{"compound": "chalcopyrite AgInS2", "space_group": "I-42d", "system": "Ru substituting for In, 1 in 8", "method": "rev-vdW-DF2", "remark": "doubtful: it includes the strain energy of another functional's geometry", "substitution energy [eV]": 2.39}
{"compound": "CaLaCuGa(110) surface", "space_group": "F4̄3m, cubic", "system": "12.8 Å film", "method": "HSE12s", "work function [eV]": 3.10}
{"compound": "Sc₃Ti₂TaN₆", "space_group": "C2/m, monoclinic", "system": "point defect Nb_Ti, 1 in 6", "method": "MACE-MPA-0 (machine-learned potential)", "substitution energy [eV]": 1.38}
{"compound": "Rh2NiInC", "space_group": "P4/mmm", "method": "hybrid DFT (HSE06)", "shear modulus (Hill average) [GPa]": 71.72, "Young's modulus (Hill average) [GPa]": 194.8, "elastic constant C11 [GPa]": 403.5, "elastic constant C12 [GPa]": 174.0, "elastic constant C13 [GPa]": 153.4, "elastic constant C33 [GPa]": 314.8}
{"compound": "Co₂CuAl₃(101) surface", "space_group": "P4/mmm, tetragonal", "system": "8.1 Å film", "method": "MS1", "remark": "doubtful: the cells may be in different spin or electronic states, so their differences needn't come from the stated change", "net moment [μB/atom]": 0.32}
{"compound": "Hf₅Rh₄Zn", "space_group": "P4/mmm, tetragonal", "system": "point defect Nb_Hf (site 1 of 3), 1 in 20", "method": "DFT-PBEsol", "remark": "doubtful", "substitution energy [eV]": 1.19}
{"compound": "Zn₂GaNO₂", "space_group": "Cmc2₁, orthorhombic", "system": "point defect Cd_Ga, 1 in 6", "method": "MACE-MPA-0+D3(BJ) (machine-learned potential)", "substitution energy [eV]": 2.53}
{"compound": "beta-MoSi2", "space_group": "P6222", "system": "Cu substituting for Mo, 1 in 9", "method": "hybrid DFT (HSE06)", "substitution energy [eV]": 3.97}
{"compound": "γ-gallium selenide", "system": "point defect Co_Se (site 2 of 2), 1 in 14", "method": "r²SCAN+rVV10", "net spin moment of the cell [μB]": 1, "largest spin moment on one atom [μB]": 1.573}
{"compound": "HfZr₃Pd₂", "space_group": "P4mm, tetragonal", "method": "DFT (r2SCAN)", "calculated band gap [eV]": 0.00}
{"compound": "IrNi3B2", "space_group": "C2/m", "system": "(001) surface, 12.0 Å film", "method": "hybrid DFT (HSE06)", "density of states within about 0.2 eV of the Fermi level [states/eV per atom]": 0.349}
{"compound": "YSc₂InN₄", "space_group": "Imma, orthorhombic", "method": "SevenNet-l3i5 (machine-learned potential)", "remark": "without LO-TO splitting", "top optical phonon [cm-1]": 590}
{"compound": "As₄TeS₅", "space_group": "Cm, monoclinic", "method": "DFT (LDA)", "mean electron mass [m_e]": 0.28}
{"compound": "NaHgSe", "space_group": "C2/m, monoclinic", "system": "neutral point defect Xeᵢ, 24-atom cell, from the pure elements", "method": "r²SCAN+D3(BJ)", "remark": "doubtful: it includes the strain energy of another functional's geometry", "defect formation energy [eV]": 1.23}
{"compound": "hexagonal perovskite barium nickelate(112̄0) surface", "system": "8.4 Å film", "method": "DFT-PBEsol", "surface energy [J/m2]": 0.94}
{"compound": "MgPb3S2Se2", "space_group": "R-3m", "system": "(10-10) surface, 5.9 Å film", "method": "AM05", "electron affinity [eV]": 3.78}